Calculated properties

We ran DFT (PBEsol) on TaLiS₃ in Pnma and found that its average volume per atom is 18.2 Å^3/atom.
We ran optPBE-vdW on Ni₅Co₂Fe₅ in C2/m (remark: doubtful: it includes the strain energy of another functional's geometry) and found that its heat of formation is 0.00 eV/atom.
We ran DFT (r2SCAN) on Zn₂Hg₄SeTe₅ in Cm and found that its unit cell dimension a is 14.95 Å, its b lattice parameter is 4.481 Å, its cell parameter along the c axis is 12.71 Å, its D_calc is 7.124 g cm⁻³, its mean nearest-neighbor separation is 2.691 Å and its lattice angle β of the conventional cell is 115.3 °.
When Mo₄Nb₂W in R3m is calculated with PET-OMAD-S (machine-learned potential), the wavenumber of the lowest-lying optical phonon at the Brillouin zone centre (negative if imaginary) is 35.14 1/cm.